Calculations on the recoil ejection of HfF from the surface of rearranged form of amorphous HfO2 with F, then modified (added HF: 1.7 per nm²) (HfF kicked collectively along the outward normal, 4 Hf–F + 1 Hf–O bonds to the surface, Hf depth 1.84 Å below the top atom, cell area 1.19 nm², 0 K) with DFT-r2SCAN (remark: a learned potential made the glass) yield an average QTAIM charge of the O atoms directly bonded to it before the impulse of -1.28 e.